DFT results

Calculations on neutral v$_{\mathrm{O}}$ (site 1 of 6) in ordered SrHf$_{0.75}$Ti$_{0.25}$O$_{3}$ in P$\bar{1}$, No. 2 (40 atoms per supercell, pure elements as reference) with vdW-DF2 (remark: doubtful: it includes the strain energy of another functional's geometry) yield an E$_{form}$ of 7.1 eV. Calculations on Heusler Co2MnGa in Fm-3m with LDA yield an average DOS within approximately ±0.4 eV of the Fermi level of 0.706 states/eV per atom, a degree of spin polarisation around E$_{F}$ of 64.98 % and a largest on-site spin moment of 2.485 μ_B. Experiment gives it an ordered moment of 3 μB (L21, for Mn). Calculations on ZrAg$_{2}$In in Fm$\bar{3}$m, No. 225 with BEEF-vdW yield an average DOS within approximately ±0.2 eV of the Fermi level of 0.392 states/eV per atom and an average Fermi velocity of 6.168 10⁵ m/s. Calculations on the CaCo$_{4}$As$_{2}$(100) surface in P4$_{2}$/mnm, No. 136 (14.4 Å thin film) with r²SCAN yield an average DOS within approximately ±0.2 eV of the Fermi level of 0.478 states/eV per atom, a degree of spin polarisation around E$_{F}$ of -44.48 % and a largest on-site spin moment of 1.983 μ_B. Calculations on the Ni$_{2}$AuIn(100) surface in I$\bar{4}$m2, No. 119 (5.7 Å thin film) with r²SCAN yield an avg. NN distance r$_{NN}$ of 2.609 Å, an extent of the slab's atomic coordinates along the surface normal of 4.241 Å and a min. internuclear distance of 2.561 Å. Calculations on Zr$_{2}$AgZn$_{6}$ in P6/mmm, No. 191 with v2-sregTM yield an average DOS within approximately ±0.4 eV of the Fermi level of 0.532 states/eV per atom. With HISS, we obtain for Ru$_{\mathrm{Si}}$ in thortveitite-type YPS (1 of 6 replaced) a computed largest gap near E$_{F}$ of 4.146 eV and a computed HOMO-LUMO gap of 4.146 eV. Calculations on Mn$_{3}$Fe$_{3}$Co$_{5}$Si$_{5}$ in R3m, No. 160 with MACE-MPA-0 (machine-learned potential) yield a ΔE$_{f}$ of -0.4 eV atom⁻¹. With PBEsol, we obtain for the Pd$_{3}$ZnIn$_{2}$(101) surface in P4/mmm, No. 123 (12.0 Å thin film) an E$_{vac}$ − E$_{F}$ of 4.4 eV. Calculations on a neutral F vacancy (next to 2 Mn) in MgMn2P2O8F2 in P1 (30-atom cell) with B1WC yield a computed largest gap near E$_{F}$ of 1.823 eV, a computed HOMO-LUMO gap of 1.823 eV, a total spin magnetic moment of the cell of 17 μ_B and a largest on-site spin moment of 4.546 μ_B. With PBEsol, we obtain for the Fe$_{5}$PtPd$_{4}$(110) surface in P4/mmm, No. 123 (7.6 Å thin film) an E$_{vac}$ − E$_{F}$ of 4.8 eV. Calculations on the Au$_{5}$Ag$_{2}$(001) surface in C2/c, No. 15 (14.9 Å thin film) with r²SCAN yield an E$_{vac}$ − E$_{F}$ of 4.7 eV.